Simulation summary

DFT (PBEsol) gives the (001) face of wilkmanite (trinickel tetraselenide) [#12] (15.8 Å thick film) a N(E) within ~0.2 eV of EF of 0.621 states/eV per atom.
DFT (PBEsol) predicts that a (111) slab of niobium-tin (around 7 angstroms thick, outermost tin swapped out for gallium) has a N(E) within ~0.2 eV of EF of 1.316 states/eV per atom.
PW91 predicts that a (100) slab of aluminum antimonide (around 14 angstroms thick, outermost antimony swapped out for arsenic) (remark: doubtful) has a N(E) within ~0.2 eV of EF of 0.417 states/eV per atom.
DFT-LDA gives a free-standing 2D crystal of C2As2Te [#164] (thickness of 2 layers) a N(E) within ~0.2 eV of EF of 0.222 states/eV per atom.
DFT-LDA predicts that Zn2CaSb2 [#164] (remark: doubtful) has a N(E) within ~0.2 eV of EF of 0.032 states/eV per atom.
DFT (PBE) predicts that WSiC2 (11-20) [#156] (7.7 Å thick film) has a N(E) within ~0.2 eV of EF of 0.357 states/eV per atom.
DFT-LDA gives WGeSi (100) [#72] (4.0 Å thick film) a N(E) within ~0.2 eV of EF of 0.712 states/eV per atom.
DFT-LDA predicts that CuAu-type InMg has a N(E) within ~0.2 eV of EF of 0.383 states/eV per atom and an average vF of 13.01 10⁵ m/s.
LDA (VWN) gives ordered In0.5Ga0.5 (110) [#221] (15.0 Å thick film) (remark: doubtful) a N(E) within ~0.2 eV of EF of 0.394 states/eV per atom.
DFT-LDA gives the (11-20) surface of Mo2N [R-3m] (5.8 Å film) a N(E) within ~0.2 eV of EF of 0.733 states/eV per atom.
DFT-LDA predicts that zirconium nitride [#194] has a N(E) within ~0.2 eV of EF of 0.259 states/eV per atom.
DFT (PBE) predicts that AgNi (11-20) [#187] (6.8 Å thick film) has a N(E) within ~0.2 eV of EF of 1.173 states/eV per atom and a largest local spin magnetic moment μ_spin of 0.613 Bohr magnetons.
DFT-LDA predicts that zirconium ditelluride [#164] has a N(E) within ~0.2 eV of EF of 0.345 states/eV per atom and an average vF of 5.348 10⁵ m/s.
DFT (PBE) predicts that the (001) surface of C49 HfSi2 [Cmcm] (9.1 Å film) has a N(E) within ~0.2 eV of EF of 0.292 states/eV per atom.
DFT-LDA predicts that NiCoSi4 (101) [#123] (9.2 Å thick film) has a N(E) within ~0.2 eV of EF of 0.232 states/eV per atom.
DFT (PBE) predicts that Nb [Im-3m] has a N(E) within ~0.2 eV of EF of 1.532 states/eV per atom and an average vF of 5.543 10⁵ m/s.